Simulation summary

[HSE06 on r2SCAN geometries] low-density a-InGaZnO4 model with ρ = 5.53 g·cm⁻³, hydroxyl's H at interstitial H (charge +1) (remark: such values missed their lab check, which had only other elements; a learned potential made the glass; some sites aren't minima in HSE06; some sites include a lasting rearrangement of the glass): size of the quadrupole coupling C_Q of ²H (mean over the 5 sites where its O is bonded to 2 In and 1 Zn) = 0.247 MHz, size of the quadrupole coupling C_Q of ²H (mean over the 3 sites where its O is bonded to 3 In) = 0.256 MHz, size of the quadrupole coupling C_Q of ²H (mean over the 4 sites where its O is bonded to 1 In and 1 Ga) = 0.236 MHz, size of the quadrupole coupling C_Q of ²H (mean over the 3 sites where its O is bonded to 1 In, 1 Ga and 1 Zn) = 0.238 MHz
[LAK on r2SCAN geometries] amorphous indium gallium zinc oxide with an atomic ratio of In:Ga:Zn = 1:3:6, H on metal at interstitial H (charge -1) (remark: such values missed their lab check, which had only other elements; a learned potential made the glass; some sites include a lasting rearrangement of the glass; most sites probably have a lower form): size of the quadrupole coupling C_Q of ²H (mean over 16 sites) = 0.067 MHz, size of the quadrupole coupling C_Q of ²H (lowest of 16 sites) = 0.048 MHz, size of the quadrupole coupling C_Q of ²H (highest of 16 sites) = 0.080 MHz, scatter (1σ) of the size of the quadrupole coupling C_Q of ²H (over 16 sites) = 0.012 MHz, size of the quadrupole coupling C_Q of ²H (mean over the 4 sites where it's bonded to 1 Ga and 1 Zn) = 0.065 MHz, size of the quadrupole coupling C_Q of ²H (mean over the 6 sites where it's bonded to 2 Zn) = 0.061 MHz
[r2SCAN] amorphous In-Zn oxide (In:Zn = 1:3), hydroxyl's H at interstitial H (charge -1; with two electrons trapped on metals) (remark: such values missed their lab check, which had only other elements; a learned potential made the glass; most sites may ionize in a larger cell; some sites include a lasting rearrangement of the glass; most sites are probably less stable than at charge +1): size of the quadrupole coupling C_Q of ²H (mean over 16 sites) = 0.218 MHz, size of the quadrupole coupling C_Q of ²H (lowest of 16 sites) = 0.093 MHz, size of the quadrupole coupling C_Q of ²H (highest of 16 sites) = 0.295 MHz, scatter (1σ) of the size of the quadrupole coupling C_Q of ²H (over 16 sites) = 0.057 MHz, size of the quadrupole coupling C_Q of ²H (mean over the 8 sites where its O is bonded to 1 In and 2 Zn) = 0.218 MHz, size of the quadrupole coupling C_Q of ²H (mean over the 3 sites where its O is bonded to 3 Zn) = 0.210 MHz
[HSE06 on r2SCAN geometries] amorphous In2O3, H on metal at an O vacancy holding two H (charge +2) (remark: such values missed their lab check, which had only other elements; a learned potential made the glass): size of the quadrupole coupling C_Q of ²H (mean over 4 sites) = 0.046 MHz, size of the quadrupole coupling C_Q of ²H (lowest of 4 sites) = 0.034 MHz, size of the quadrupole coupling C_Q of ²H (highest of 4 sites) = 0.054 MHz, scatter (1σ) of the size of the quadrupole coupling C_Q of ²H (over 4 sites) = 0.010 MHz
[r2SCAN] amorphous In-Zn oxide (In:Zn = 1:2), hydroxyl's H at interstitial H (charge +1) (remark: such values missed their lab check, which had only other elements; a learned potential made the glass; some sites aren't minima in HSE06; some sites include a lasting rearrangement of the glass): size of the quadrupole coupling C_Q of ²H (mean over 8 sites) = 0.218 MHz, size of the quadrupole coupling C_Q of ²H (lowest of 8 sites) = 0.134 MHz, size of the quadrupole coupling C_Q of ²H (highest of 8 sites) = 0.301 MHz, scatter (1σ) of the size of the quadrupole coupling C_Q of ²H (over 8 sites) = 0.061 MHz
[LAK on r2SCAN geometries] amorphous indium gallium zinc oxide with an atomic ratio of In:Ga:Zn = 1:3:2, hydroxyl's H at interstitial H (charge +1) (remark: such values missed their lab check, which had only other elements; a learned potential made the glass): size of the quadrupole coupling C_Q of ²H (mean over 21 sites) = 0.243 MHz, size of the quadrupole coupling C_Q of ²H (lowest of 21 sites) = 0.161 MHz, size of the quadrupole coupling C_Q of ²H (highest of 21 sites) = 0.298 MHz, scatter (1σ) of the size of the quadrupole coupling C_Q of ²H (over 21 sites) = 0.044 MHz, size of the quadrupole coupling C_Q of ²H (mean over the 4 sites where its O is bonded to 1 In and 1 Ga) = 0.222 MHz, size of the quadrupole coupling C_Q of ²H (mean over the 3 sites where its O is bonded to 1 In, 1 Ga and 1 Zn) = 0.261 MHz
[r2SCAN] amorphous In-Ga-Zn oxide (In:Ga:Zn = 1:1:4), H on metal at an O vacancy holding one H (charge -1; with two electrons trapped on metals) (remark: such values missed their lab check, which had only other elements; a learned potential made the glass; most sites may ionize in a larger cell; some sites include a lasting rearrangement of the glass; most sites are probably less stable than at charge +1): size of the quadrupole coupling C_Q of ²H (mean over 12 sites) = 0.062 MHz, size of the quadrupole coupling C_Q of ²H (lowest of 12 sites) = 0.048 MHz, size of the quadrupole coupling C_Q of ²H (highest of 12 sites) = 0.083 MHz, scatter (1σ) of the size of the quadrupole coupling C_Q of ²H (over 12 sites) = 0.012 MHz, size of the quadrupole coupling C_Q of ²H (mean over the 3 sites where it's bonded to 1 Ga and 1 Zn) = 0.064 MHz, size of the quadrupole coupling C_Q of ²H (mean over the 5 sites where it's bonded to 2 Zn) = 0.062 MHz
[r2SCAN] amorphous ternary oxide containing indium and gallium in a mole ratio of 3 to 1, H on metal at an O vacancy holding two H (charge 0) (remark: such values missed their lab check, which had only other elements; a learned potential made the glass): size of the quadrupole coupling C_Q of ²H (mean over 8 sites) = 0.069 MHz, size of the quadrupole coupling C_Q of ²H (lowest of 8 sites) = 0.037 MHz, size of the quadrupole coupling C_Q of ²H (highest of 8 sites) = 0.106 MHz, scatter (1σ) of the size of the quadrupole coupling C_Q of ²H (over 8 sites) = 0.025 MHz
[r2SCAN] amorphous ternary oxide containing indium and gallium in a mole ratio of 1 to 1, H on metal at interstitial H (charge -1) (remark: such values missed their lab check, which had only other elements; a learned potential made the glass; some sites include a lasting rearrangement of the glass; most sites probably have a lower form): size of the quadrupole coupling C_Q of ²H (mean over 16 sites) = 0.070 MHz, size of the quadrupole coupling C_Q of ²H (lowest of 16 sites) = 0.041 MHz, size of the quadrupole coupling C_Q of ²H (highest of 16 sites) = 0.105 MHz, scatter (1σ) of the size of the quadrupole coupling C_Q of ²H (over 16 sites) = 0.020 MHz, size of the quadrupole coupling C_Q of ²H (mean over the 3 sites where it's bonded to 2 In) = 0.057 MHz, size of the quadrupole coupling C_Q of ²H (mean over the 8 sites where it's bonded to 1 In and 1 Ga) = 0.081 MHz
[r2SCAN] amorphous Ga2O3, H on metal at an O vacancy holding two H (charge +2) (remark: such values missed their lab check, which had only other elements; a learned potential made the glass): size of the quadrupole coupling C_Q of ²H (mean over 4 sites) = 0.072 MHz, size of the quadrupole coupling C_Q of ²H (lowest of 4 sites) = 0.058 MHz, size of the quadrupole coupling C_Q of ²H (highest of 4 sites) = 0.086 MHz, scatter (1σ) of the size of the quadrupole coupling C_Q of ²H (over 4 sites) = 0.015 MHz
[LAK on r2SCAN geometries] amorphous indium gallium zinc oxide with an atomic ratio of In:Ga:Zn = 3:1:1, H on metal at an O vacancy holding one H (charge +1) (remark: such values missed their lab check, which had only other elements; a learned potential made the glass; some sites include a lasting rearrangement of the glass): size of the quadrupole coupling C_Q of ²H (mean over 12 sites) = 0.054 MHz, size of the quadrupole coupling C_Q of ²H (lowest of 12 sites) = 0.016 MHz, size of the quadrupole coupling C_Q of ²H (highest of 12 sites) = 0.085 MHz, scatter (1σ) of the size of the quadrupole coupling C_Q of ²H (over 12 sites) = 0.018 MHz, size of the quadrupole coupling C_Q of ²H (mean over the 3 sites where it's bonded to 2 In) = 0.065 MHz, size of the quadrupole coupling C_Q of ²H (mean over the 4 sites where it's bonded to 1 In and 1 Ga) = 0.054 MHz
[HSE06 on r2SCAN geometries] amorphous In-Ga-Zn oxide (In:Ga:Zn = 1:1:2), H on metal at interstitial H (charge -1) (remark: such values missed their lab check, which had only other elements; a learned potential made the glass; some sites include a lasting rearrangement of the glass; most sites probably have a lower form): size of the quadrupole coupling C_Q of ²H (mean over the 4 sites where it's bonded to 2 Zn) = 0.048 MHz
[HSE06 on r2SCAN geometries] amorphous indium gallium zinc oxide with an atomic ratio of In:Ga:Zn = 4:1:1, H on metal at an O vacancy holding one H (charge +1) (remark: such values missed their lab check, which had only other elements; a learned potential made the glass; some sites include a lasting rearrangement of the glass): size of the quadrupole coupling C_Q of ²H (mean over 12 sites) = 0.044 MHz, size of the quadrupole coupling C_Q of ²H (lowest of 12 sites) = 0.016 MHz, size of the quadrupole coupling C_Q of ²H (highest of 12 sites) = 0.080 MHz, scatter (1σ) of the size of the quadrupole coupling C_Q of ²H (over 12 sites) = 0.020 MHz